Simulation summary

Crystal  Symmetry  Case  Theory  Remark  Result
TiSnS2Se2  P-3m1, no. 164  -  B1WC  -  calculated widest DOS gap near the Fermi level E_F 0.758 eV; calculated HOMO-LUMO gap 0.758 eV
Pt4SSe4Te3  P1, no. 1  P on the Se site (P_Se) (site 4 of 4), 1 in 8  optPBE-vdW  doubtful: it includes the strain energy of another functional's geometry  ΔE_sub 0.27 eV
AgBSe2  -  neutral Ag vacancy defect (Vac_Ag) in a sheet, 32-atom cell, from the pure elements  DFT (LDA)  doubtful: it includes the strain energy of another functional's geometry  defect formation enthalpy ΔH_f 0.90 eV
ZnScAlSnN4  Pm, no. 6  -  DFT-PBEsol  -  directional harmonic mean hole mass ⟨1/m_h*⟩⁻¹ 0.438 m_e; Voigt–Reuss–Hill shear modulus 61.51 GPa; isotropic Young's modulus in the Voigt–Reuss–Hill (VRH) scheme 163.1 GPa; highest Γ-point phonon frequency of the simulation cell 683.0 cm⁻¹; ΔH_mix relative to ZnSc2SnN4 (Pm) and ZnAl2SnN4 (Pm) 18.29 meV per atom; Poisson's ratio (Hill) 0.326
BaYAgS2Se  Cmcm, no. 63  -  DFT-HSE06  -  calculated widest DOS gap near the Fermi level E_F 2.336 eV; calculated HOMO-LUMO gap 2.336 eV
Ag8Sn3  C2/m, no. 12  Sb on the Sn site (Sb_Sn) (next to 11 Ag and 1 Sn), 1 in 9  HISS  -  DOS within ~0.4 eV of E_F 0.244 states/eV per atom
Cs2SrSn2S4  C2/m, no. 12  In on the Sn site (In_Sn), 1 in 6  DFT-PBEsol  -  ΔE_sub 0.12 eV
FeAlGe  P4/nmm, no. 129  (001) surface, 21.9 Å film  r2SCAN+rVV10  -  surface energy σ 1.69 J/m2
CaYRh2  P4/mmm  (110) surface, 4.8 Å film  DFT-PBEsol  -  calculated bandgap energy 0.00 eV
Sc6Ru5Co  Immm, no. 71  -  DFT-r2SCAN  -  DOS within ~0.4 eV of E_F 0.800 states/eV per atom
KRh2P2  I4/mmm, no. 139  (100) surface, 3.9 Å film  SevenNet-0 (machine-learned potential)  -  surface energy σ 0.93 J/m2
AuTlS2  P4/mbm, no. 127  (100) surface, 3.7 Å film  DFT-HSE06  -  ionization potential 5.57 eV